Simulation summary

Calculations on InVO₄(010) on a WS₂(0001) substrate with r2SCAN+rVV10 yield an interface separation energy of 0.255 J/m^2, a shortest film–substrate distance of 3.01 angstrom and an interface dipole potential of 0.232 eV.
With r2SCAN+rVV10, we obtain for Fm-3m MgO(100) on I4/mmm Ca2ZnN2(001) an interface separation energy of 0.626 J/m^2, a shortest film–substrate distance of 2.23 angstrom and an interface dipole potential of 0.589 eV.
With r2SCAN+rVV10, we obtain for Fm-3m RbF(100) on P63/mmc LiO(10-10) an interface separation energy of 0.374 J/m^2, a shortest film–substrate distance of 1.81 angstrom and an interface dipole potential of -0.106 eV.
With r2SCAN+rVV10, we obtain for F-43m InSb(110) on I4/mmm Rb2CaH4(001) an interface separation energy of 0.165 J/m^2, a shortest film–substrate distance of 3.61 angstrom and an interface dipole potential of 0.594 eV.
Calculations on ZnSe(110) on a rhombohedral BaTiO₃(112̄0) substrate with r2SCAN+rVV10 yield an interface separation energy of 1.04 J/m^2, a shortest film–substrate distance of 2.01 angstrom and an interface dipole potential of 1.86 eV.
With r2SCAN+rVV10, we obtain for the Ce(001)/BaO-terminated cubic perovskite-structured BaZrO₃(001) interface (remark: this method failed a lab check: a work of adhesion's change between two substrates) a work of interfacial separation per unit area of 0.960 J/m^2, an adhesion work (no more than twice the surface energy of the metal) of 0.962 J/m^2 and a Young–Dupré contact angle of 110 degrees.
Calculations on P4/nmm LiOH(001) on Fm-3m NaH(100) with r2SCAN+rVV10 yield an interface separation energy of 0.471 J/m^2, a shortest film–substrate distance of 1.56 angstrom and an interface dipole potential of -0.890 eV.
With r2SCAN+rVV10, we obtain for MgBr₂(0001) on a LaSeF(0001) substrate an interface separation energy of 0.146 J/m^2, a shortest film–substrate distance of 2.88 angstrom and an interface dipole potential of -0.0751 eV.
With r2SCAN+rVV10, we obtain for BaS(100) on a TiO₂(100) (P4₂/mnm) substrate an interface separation energy of 0.572 J/m^2, a shortest film–substrate distance of 2.67 angstrom and an interface dipole potential of -0.883 eV.
With r2SCAN+rVV10, we obtain for TeO₃(011̄2) on a LiCl(100) substrate an interface separation energy of 0.891 J/m^2, a shortest film–substrate distance of 1.95 angstrom and an interface dipole potential of 1.30 eV.
Calculations on WC(101̄1) on a Sb(0001) substrate with r2SCAN+rVV10 yield an interface separation energy of 1.90 J/m^2, a shortest film–substrate distance of 2.67 angstrom and a Φ(WC) − Φ(Sb) of -0.0285 eV.
With r2SCAN+rVV10, we obtain for Ir(111) on a TaSb₂(101̄) substrate an interface separation energy of 2.43 J/m^2, a shortest film–substrate distance of 2.50 angstrom and a Φ(Ir) − Φ(TaSb₂) of 0.739 eV.
With r2SCAN+rVV10, we obtain for SiO₂(101) (P4₁2₁2) on a Ba₅Ta₄O₁₅(0001) substrate an interface separation energy of 0.391 J/m^2, a shortest film–substrate distance of 2.51 angstrom and an interface dipole potential of 2.08 eV.
With r2SCAN+rVV10, we obtain for Fm-3m Cu(111) on R-3c InF3(0001) (remark: this method failed a lab check: work of separation) an interface separation energy of 0.717 J/m^2.
With r2SCAN+rVV10, we obtain for FeNi₃(100) on a KI(100) substrate (remark: this method failed a lab check: work of separation) an interface separation energy of 0.623 J/m^2.
Calculations on Mo(110) on Nb2O5(110) (B-type pentoxide structure) with r2SCAN+rVV10 (remark: this method failed a lab check: a work of adhesion's change between two substrates) yield a work of interfacial separation per unit area of 1.87 J/m^2, an adhesion work (no more than twice the surface energy of the metal) of 1.87 J/m^2 and a Young–Dupré contact angle of 117 degrees.
Calculations on HfN(100) on a Fe(100) substrate with r2SCAN+rVV10 yield an interface separation energy of 2.24 J/m^2, a shortest film–substrate distance of 2.14 angstrom and a Φ(HfN) − Φ(Fe) of -1.67 eV.
Calculations on YF₃(101) on a MgTe(101̄0) substrate with r2SCAN+rVV10 yield an interface separation energy of 0.577 J/m^2, a shortest film–substrate distance of 1.95 angstrom and an interface dipole potential of -1.40 eV.
Calculations on Fm-3m KBr(100) on P63/mmc GaSe(0001) with r2SCAN+rVV10 yield an interface separation energy of 0.202 J/m^2, a shortest film–substrate distance of 3.74 angstrom and an interface dipole potential of -0.199 eV.
Calculations on rhombohedral LaAlO₃(101̄4) on a MgAs₄(103) substrate with r2SCAN+rVV10 yield an interface separation energy of 0.956 J/m^2, a shortest film–substrate distance of 1.82 angstrom and an interface dipole potential of -1.04 eV.
Calculations on Pt(100) on a Hf₃AlN(001) substrate, coincidence cell 2 with r2SCAN+rVV10 yield an interface separation energy of 6.09 J/m^2, a shortest film–substrate distance of 2.41 angstrom and a Φ(Pt) − Φ(Hf₃AlN) of 1.82 eV.
With r2SCAN+rVV10, we obtain for BiOCl(001) on an AgBr(100) substrate an interface separation energy of 0.543 J/m^2, a shortest film–substrate distance of 2.74 angstrom and an interface dipole potential of 0.0844 eV.
With r2SCAN+rVV10, we obtain for the Os(0001)/rock salt-structured HfC(001) interface a work of interfacial separation per unit area of 3.40 J/m^2, an adhesion work (no more than twice the surface energy of the metal) of 3.40 J/m^2, a Young–Dupré contact angle of 93.8 degrees and an interlayer distance at the interface of 2.23 angstrom.
Calculations on Al(100) on a PbI₂(0001) [4H polytype] substrate with r2SCAN+rVV10 (remark: this method failed a lab check: work of separation) yield an interface separation energy of 0.241 J/m^2.
Calculations on RuAl(111) on a NiAl(111) substrate, coincidence cell 4 with r2SCAN+rVV10 yield an interface separation energy of 6.61 J/m^2, a shortest film–substrate distance of 2.46 angstrom and a Φ(RuAl) − Φ(NiAl) of -0.00439 eV.
Calculations on P63/mmc Sm(0001) on P63mc GaN(10-10), fit 3 with r2SCAN+rVV10 (remark: this method failed a lab check: work of separation) yield an interface separation energy of 3.09 J/m^2.
Calculations on MgCl₂(0001) on an YSF(0001) substrate with r2SCAN+rVV10 yield an interface separation energy of 0.193 J/m^2, a shortest film–substrate distance of 3.01 angstrom and an interface dipole potential of -0.583 eV.
With r2SCAN+rVV10, we obtain for Ho(101̄1) on an YF₃(010) substrate (remark: this method failed a lab check: work of separation) an interface separation energy of 0.987 J/m^2.
With r2SCAN+rVV10, we obtain for Fm-3m LiBr(100) on P-62m CaP(10-10) an interface separation energy of 0.792 J/m^2, a shortest film–substrate distance of 2.38 angstrom and an interface dipole potential of 0.0864 eV.
With r2SCAN+rVV10, we obtain for Ru(0001) on an YCu₅(0001) substrate, coincidence cell 3 an interface separation energy of 4.01 J/m^2, a shortest film–substrate distance of 2.40 angstrom and a Φ(Ru) − Φ(YCu₅) of 0.910 eV.
With r2SCAN+rVV10, we obtain for the TiN(001)/TiO₂(101) (rutile type) interface (remark: this method failed a lab check: a work of adhesion's change between two substrates) a work of interfacial separation per unit area of 1.14 J/m^2, an adhesion work (no more than twice the surface energy of the metal) of 1.14 J/m^2 and a Young–Dupré contact angle of 111 degrees.
With r2SCAN+rVV10, we obtain for ScAs(100) on a TmIn₃(110) substrate an interface separation energy of 1.29 J/m^2, a shortest film–substrate distance of 2.78 angstrom and a Φ(ScAs) − Φ(TmIn₃) of 0.715 eV.